We ran DFT (PBEsol) on the (100) surface of Ta2Ga3 (space group P4/m) (9.5 Å film) and found that its work function φ is 4.28 eV.
We ran DFT (LDA) on the (0 1 0) Ag2CuAl surface (space group Cm) (7.4-Å-thick slab) and found that its work function φ is 4.33 eV.
When the (11-20) ordered Ta0.5Nb0.5C surface (space group P-6m2) (7.4-Å-thick slab) is calculated with DFT (PBE), the work function φ is 4.07 eV.
When a 2D sheet of yttrium monobromide (space group P-3m1) (N = 3 layers) is calculated with r2SCAN+SOC, the work function φ is 4.51 eV.